crystal & system & theory & remark & log10 of the zero-point-corrected forward rate per second (at 125 °C) & log10 of the zero-point-corrected forward rate per second (at 400 °C) & log10 of the zero-point-corrected reverse rate per second (at 125 °C) & log10 of the zero-point-corrected reverse rate per second (at 400 °C) \\
\hline
Si dangling bond back-bonded to three N atoms near the interface of Si$_{3}$N$_{4}$ on the polar faces of Al$_{0.25}$Ga$_{0.75}$N & 5.1 Å into the amorphous Si3N4 from interface 2, the N face, (000-1), of Al0.25Ga0.75N against Si3N4, total charge 0, reaction: among the atoms of Si-H + NH3, a step that breaks Si-H, Si-H and N-H and forms Si-H, Si-H and H-N & HSE06 + transition-state theory with a kT/h prefactor & one path at one site in one model; a more direct path may be much lower; not checked against measurements & -9.6 & -0.2 & -9.6 & -0.2 \\